DFT results

## Ta2WMo2 in No. 107
GGA-PBEsol results
cell volume per atom: 16.2 Å3/atom